Computed values

transition-state theory with Eckart tunneling on r2SCAN-D4//ωB97X-D3(BJ) run on gas-phase protolysis MoOF4 + HN(CH3)2 → MoO(N(CH3)2)F3 + HF (remark: the same calculation in ωB97M-V missed its lab check on rates) finished: log10 of the rate constant in cm³ molecule⁻¹ s⁻¹ (100 °C, high-pressure limit) = -17.5, log10 of the rate constant in cm³ molecule⁻¹ s⁻¹ (200 °C, high-pressure limit) = -16.8, log10 of the rate constant in cm³ molecule⁻¹ s⁻¹ (300 °C, high-pressure limit) = -16.4, log10 of the rate constant in cm³ molecule⁻¹ s⁻¹ (400 °C, high-pressure limit) = -16.0
transition-state theory with Eckart tunneling on PW6B95-D3(BJ)//ωB97X-D3(BJ) run on the gas-phase reaction CoCp(CO)2 + Si(NH2)4 → Co(NH2)(CO)2 + Si(NH2)3(cyclo[CHCHCHCHCH]), second reactant: a molecular model of an amino group; surface modeled: silicon nitride (remark: not checked against measurements; another of the model's groups binds in the highest saddle, which may lie too low; needs a change of spin, so may be far slower) finished: log10 of the rate constant in cm³ molecule⁻¹ s⁻¹ (100 °C, triplet path, high-pressure limit) = -37.1, log10 of the rate constant in cm³ molecule⁻¹ s⁻¹ (200 °C, triplet path, high-pressure limit) = -31.7, log10 of the rate constant in cm³ molecule⁻¹ s⁻¹ (300 °C, triplet path, high-pressure limit) = -28.8, log10 of the rate constant in cm³ molecule⁻¹ s⁻¹ (400 °C, triplet path, high-pressure limit) = -26.7
transition-state theory with Eckart tunneling on PBE0-D3(BJ)//ωB97X-D3(BJ) run on gas-phase abstraction reaction of H atoms with SiH4 to give SiH3 and H2 finished: log10 of the rate constant in cm³ molecule⁻¹ s⁻¹ (100 °C, high-pressure limit) = -10.3, log10 of the rate constant in cm³ molecule⁻¹ s⁻¹ (200 °C, high-pressure limit) = -10.2, log10 of the rate constant in cm³ molecule⁻¹ s⁻¹ (300 °C, high-pressure limit) = -10.1, log10 of the rate constant in cm³ molecule⁻¹ s⁻¹ (400 °C, high-pressure limit) = -10.0
transition-state theory with Eckart tunneling on r2SCAN-D4//ωB97X-D3(BJ) run on homogeneous gas-phase silylation step SiH2Cl2 + SiHCl3 → SiHCl2SiCl3 + H2 (remark: not checked against measurements) finished: log10 of the rate constant in cm³ molecule⁻¹ s⁻¹ (100 °C, high-pressure limit) = -49.0, log10 of the rate constant in cm³ molecule⁻¹ s⁻¹ (200 °C, high-pressure limit) = -41.7, log10 of the rate constant in cm³ molecule⁻¹ s⁻¹ (300 °C, high-pressure limit) = -36.9, log10 of the rate constant in cm³ molecule⁻¹ s⁻¹ (400 °C, high-pressure limit) = -33.5
transition-state theory with Eckart tunneling on PW6B95-D3(BJ)//ωB97X-D3(BJ) run on formation of Si2H6 from SiH4 and SiH2 via gas-phase insertion (remark: the same calculation in ωB97M-V missed its lab check on rates; part of the path wasn't followed, so the barrier may be higher; overstated, as the saddle lies below the reactants; may be far slower at low pressure) finished: log10 of the rate constant in cm³ molecule⁻¹ s⁻¹ (100 °C, high-pressure limit) = -9.3, log10 of the rate constant in cm³ molecule⁻¹ s⁻¹ (200 °C, high-pressure limit) = -9.2, log10 of the rate constant in cm³ molecule⁻¹ s⁻¹ (300 °C, high-pressure limit) = -9.2, log10 of the rate constant in cm³ molecule⁻¹ s⁻¹ (400 °C, high-pressure limit) = -9.3
transition-state theory with Eckart tunneling on CCSD(T)//ωB97X-D3(BJ) run on gas-phase addition reaction of VOCl3 with HCl giving V(OH)Cl4 (remark: not checked against measurements; may be far slower at low pressure; its basis overbinds saddles with such heavy atoms, so the barrier is probably too low) finished: log10 of the rate constant in cm³ molecule⁻¹ s⁻¹ (100 °C, high-pressure limit) = -31.4, log10 of the rate constant in cm³ molecule⁻¹ s⁻¹ (200 °C, high-pressure limit) = -27.6, log10 of the rate constant in cm³ molecule⁻¹ s⁻¹ (300 °C, high-pressure limit) = -25.1, log10 of the rate constant in cm³ molecule⁻¹ s⁻¹ (400 °C, high-pressure limit) = -23.3
transition-state theory with Eckart tunneling on ωB97M-V//ωB97X-D3(BJ) run on the gas-phase ligand exchange SiH(N(CH3)2)3 + AlH3 → SiH2(N(CH3)2)2 + AlH2(N(CH3)2) (remark: not checked against measurements; overstated, as the saddle lies below the reactants) finished: log10 of the rate constant in cm³ molecule⁻¹ s⁻¹ (100 °C, high-pressure limit) = -9.4, log10 of the rate constant in cm³ molecule⁻¹ s⁻¹ (200 °C, high-pressure limit) = -9.8, log10 of the rate constant in cm³ molecule⁻¹ s⁻¹ (300 °C, high-pressure limit) = -10.6, log10 of the rate constant in cm³ molecule⁻¹ s⁻¹ (400 °C, high-pressure limit) = -11.1
transition-state theory with Eckart tunneling on ωB97M-V//ωB97X-D3(BJ) run on formation of CH3Si(CH3)2SiCl3 from SiCl(CH3)3 and SiCl2 via gas-phase insertion (remark: this method missed its lab check on rates; may be far slower at low pressure) finished: log10 of the rate constant in cm³ molecule⁻¹ s⁻¹ (100 °C, high-pressure limit) = -23.1, log10 of the rate constant in cm³ molecule⁻¹ s⁻¹ (200 °C, high-pressure limit) = -21.4, log10 of the rate constant in cm³ molecule⁻¹ s⁻¹ (300 °C, high-pressure limit) = -20.3, log10 of the rate constant in cm³ molecule⁻¹ s⁻¹ (400 °C, high-pressure limit) = -19.5